We ran BEEF-vdW on lead at the tin position (Pb_{Sn}) (site 3 of 8) in ordered Sn0.5Ge0.4375Si0.0625 (P1) (1 of 16 replaced) and found that its density of states within about 0.4 eV of the Fermi level is 0.127 states/eV per atom. We ran MS1 on Hf2S2TeSe (Imm2) and found that its density of states within about 0.4 eV of the Fermi level is 0.085 states/eV per atom. When a neutral native tin interstitial (Sn_{i}) in SrMg2Ag2Sn2 (R-3m) (28-site supercell) is calculated with HISS, the density of states within about 0.4 eV of the Fermi level is 0.201 states/eV per atom. We ran DFT (PBEsol) on gold at the silver position (Au_{Ag}) (next to 10 Ag and 2 Pd) in Pd2Ag7 (P-31m) (1 of 21 replaced) (remark: doubtful) and found that its density of states within about 0.4 eV of the Fermi level is 0.356 states/eV per atom. When Ag3Zn4Al2 (C2/m) is calculated with DFT (r2SCAN), the density of states within about 0.4 eV of the Fermi level is 0.296 states/eV per atom. When silver at the gold position (Ag_{Au}) in Au2Sn3 (R-3c) (1 of 12 replaced) is calculated with r2SCAN+D3(BJ)-ATM, the density of states within about 0.4 eV of the Fermi level is 0.413 states/eV per atom. We ran r2SCAN-L on Ba3LaTa2O9 (P-3m1) and found that its density of states within about 0.4 eV of the Fermi level is 0.220 states/eV per atom. When HfZrTiVTe8 (Cm) is calculated with v2-sregTM, the density of states within about 0.4 eV of the Fermi level is 0.436 states/eV per atom, the spin polarisation near the Fermi level is 36.06 % and the largest spin moment on one atom is 1.538 μB. We ran r2SCAN+rVV10 on In substituting for Zn in Hf3Pd3Zn2 (P63/mcm) (1 in 8) (remark: doubtful: the average over energy may be far from the value at the Fermi level itself, and can even change the other way) and found that its density of states within about 0.4 eV of the Fermi level is 0.571 states/eV per atom. When MoSi2-type Ti2Pd is calculated with HLE17, the density of states within about 0.4 eV of the Fermi level is 0.974 states/eV per atom. When HfNbCuSi2 (C2/m) is calculated with SOGGA, the density of states within about 0.4 eV of the Fermi level is 0.292 states/eV per atom. When HfTi7Ta4Fe4 (C2/m) is calculated with DFT (PBEsol) (remark: doubtful: it relaxed to a cell whose proportions differ from the given one's by over 8%), the density of states within about 0.4 eV of the Fermi level is 1.067 states/eV per atom, the spin polarisation near the Fermi level is 1.43 %, the largest spin moment on one atom is 0.251 μB and the energy of mixing from Ti2TaFe and Hf2TaFe in the I4/mmm structure is 9.727 meV/atom.